{"compound": "Ru at the Σ11 (113)[1-10] symmetric tilt grain boundary of fcc Ir", "system": "one solute atom per 0.86 nm²", "method": "PBEsol", "remark": "the same calculation in r2SCAN missed its lab check", "segregation energy from a substitutional site in bulk Ir (negative if bound) (most stable site) [eV]": -0.01}